- AlN (space group P63mc), wurtzite structure, in tension along [2-1-13], other stresses relaxed: r²SCAN distance between the Al-N neighbours that the load stretches most (at 0% tensile strain) 1.899 Å, distance between the Al-N neighbours that the load stretches most (at 1% tensile strain) 1.905 Å, distance between the Al-N neighbours that the load stretches most (at 2.5% tensile strain) 1.914 Å, distance between the Al-N neighbours that the load stretches most (at 5% tensile strain) 1.931 Å, distance between the Al-N neighbours that the load stretches most (at 7.5% tensile strain) 1.950 Å, distance between the Al-N neighbours that the load stretches most (at 10% tensile strain) 1.972 Å